crystal	case	functional	remark	molar sublimation entropy Δ_subS_m(298 K, 1 bar) [J/(mol K)]
solid Ru(C20H28) (C20H28 has SMILES CC(C)(C)C([c-]1cccc1)C([c-]1cccc1)C(C)(C)C)	molecular crystal, space group P21212, 2 formula units per primitive cell, an ordered model of a disordered crystal	rev-vdW-DF2	this method missed its lab check on differences between like compounds; probably too high, as the crystal has no thermal expansion or disorder	210
the sublimation Ag2(C10H19N2)2(s) → Ag2(C10H19N2)2(g) (C10H19N2 has SMILES CC(C)(C)N=C1CCC(C)(C)[N-]1)	molecular crystal, space group P21/c, 2 formula units per primitive cell	rev-vdW-DF2	this method missed its lab check on differences between like compounds; probably too high, as the crystal has no thermal expansion or disorder; a very soft mode may overstate the entropy and pressure	246